monoclinic HgCrNpO6 (C2/c)
functional: r2SCAN
saturation magnetic polarisation J_s: 0.28 T

triclinic C12H32O22Yb2 (P-1)
functional: r2SCAN+rVV10
avg. Bader charge (Yb): 2.26 e
avg. Bader charge (H): 0.42 e
avg. Bader charge (C): 0.83 e
avg. Bader charge (O): -1.28 e

orthorhombic Ta2O5 (ditantalum pentoxide) (Pmmn)
functional: r2SCAN shifted to the HSE06 gap
photon energy at which the direct absorption coefficient reaches 1 μm⁻¹: 4.78 eV
computed absorption onset relative to the band gap: 0.93 eV
photon energy at which the direct absorption coefficient reaches 10 μm⁻¹: 4.87 eV
direct contribution to the absorption coefficient at 589 nm: 0.00 per μm
ideal solar cell efficiency η (thickness L = 0.5 μm, direct absorption): 0.0 %

orthorhombic CsAuGa2 (Cmcm)
functional: HSE06
computed E_g: 0.00 eV

Pd3BiTe (P2/m)
functional: r2SCAN
avg. Bader charge (Pd): -0.21 e
avg. Bader charge (Bi): 0.55 e
avg. Bader charge (Te): 0.07 e

Ge2SiF8 (C2/m)
functional: r2SCAN+rVV10 shifted to the HSE06 gap
photon energy at which the direct absorption coefficient reaches 1 μm⁻¹: 6.37 eV
computed absorption onset relative to the band gap: 0.17 eV
photon energy at which the direct absorption coefficient reaches 10 μm⁻¹: 6.91 eV
direct contribution to the absorption coefficient at 589 nm: 0.00 per μm
ideal solar cell efficiency η (thickness L = 0.5 μm, direct absorption): 0.0 %

orthorhombic LaPdGa2 (Cmmm)
functional: r2SCAN
C44: 45.8 GPa
C55: 25.8 GPa
C66: 51.9 GPa

hexagonal Ti6RuSi2 (P-62m)
functional: r2SCAN
avg. Bader charge (Ti): 1.04 e
avg. Bader charge (Ru): -2.36 e
avg. Bader charge (Si): -1.94 e

monoclinic Ca2AlGe2 (C2/m)
functional: r2SCAN
ρλ along the worst axis: 201 ×10⁻¹⁶ Ω m²

monoclinic IrV2Te6 (C2/m)
functional: r2SCAN
Ir 5d contribution to N(E_F) in states per eV per Ir atom: 0.14
V 3d contribution to N(E_F) in states per eV per V atom: 0.43
Te 5s contribution to N(E_F) in states per eV per Te atom: 0.009
Te 5p contribution to N(E_F) in states per eV per Te atom: 0.14

NbW3S8 (Pmm2)
functional: r2SCAN+rVV10
ρλ along the worst axis: 217 ×10⁻¹⁶ Ω m²

tetragonal Sr2Au7Ga (P-4m2)
functional: r2SCAN
real dielectric function ε_1(633 nm): -9.7
imaginary part of the dielectric function at 633 nm: 10